Calculated properties

tetragonal Pd2TaGa (space group P4/mmm, No. 123) by DFT-r2SCAN => principal component of the electric field gradient at the palladium site 1.71 ×10²¹ V/m², palladium electric field gradient (EFG) asymmetry parameter 0.00, magnitude of CQ(Pd) 27.3 MHz, max. NQR freq. (Pd) 8.20 MHz, principal component of the electric field gradient at the gallium site -1.50 ×10²¹ V/m², gallium electric field gradient (EFG) asymmetry parameter 0.00
tetragonal LaCoAsN (space group P4/nmm, No. 129) by DFT-r2SCAN => optical dielectric constant (real part, 633 nm) 10, ε2 at 633 nm 5.3
tetragonal K4TcO5 (space group I4, No. 79) by DFT-r2SCAN => K 3p electron count per atom (filled states) 5.9, occupied K 3p band centre relative to the VBM -14.27 eV, Tc 4d electron count per atom (filled states) 4.4, occupied Tc 4d band centre relative to the VBM -5.80 eV, O 2p electron count per atom (filled states) 5.0, occupied O 2p band centre relative to the VBM -3.74 eV
rhombohedral BiMgO3 (space group R3, No. 146) by GW (G0W0@r2SCAN) => calculated energy gap 2.4 eV
monoclinic Sn4SeS5 (space group C2/m, No. 12) by r2SCAN+rVV10 => bare plasma frequency ωpl 2.87 eV, square root of the mean-square Fermi velocity 5.53 ×10⁵ m/s, ρ·λ 36.4 ×10⁻¹⁶ Ω m², min. plasma freq. 1.12 eV, maximum Drude plasma frequency 3.84 eV, ρλ along the most favorable axis 21.0 ×10⁻¹⁶ Ω m²
V3CP (space group Pnma) by DFT-r2SCAN => optical dielectric constant (real part, 633 nm) -0.77, ε2 at 633 nm 23
Y4In3Ga (space group P4/mmm) by DFT-r2SCAN => shear modulus of elasticity 26.1 GPa, modulus of elasticity 68.8 GPa, ν 0.32, mass per unit volume 6.27 g/cc, bulk modulus (K) 63.4 GPa, universal anisotropy 4.2
Ba2MnF6 (space group P-3m1) by r2SCAN+U => hull distance 12 meV/atom, mass per unit volume 5.43 g/cc
cubic Ba4CaSb3O12 (space group Im-3m, No. 229) by DFT-r2SCAN => 11 component of the elastic stiffness tensor in Voigt notation 251 GPa, 12 component of the elastic stiffness tensor in Voigt notation 71.8 GPa, 44 component of the elastic stiffness tensor in Voigt notation 77.6 GPa
K4Cr2O7 (space group C2) by r2SCAN+U shifted to the HSE06 gap => zero-frequency electronic refractive index 1.92, high-frequency relative permittivity 3.70, index of refraction at 589 nm 2.25, birefringence Δn at long wavelengths 0.323, double refraction for 589 nm light 0.981, direct absorption edge (α = 1 μm⁻¹) 2.38 eV
monoclinic Ba3SrY8Cu4O20 (space group Pm, No. 6) by DFT-r2SCAN => hull distance 11 meV/atom, E_coh per atom 6.13 eV/atom, mass per unit volume 6.07 g/cc
orthorhombic La6MgAg5 (space group Immm, No. 71) by DFT-r2SCAN => ε2 at 3 eV excluding the intraband (Drude) term 7.9, ε2 at 5 eV excluding the intraband (Drude) term 4.2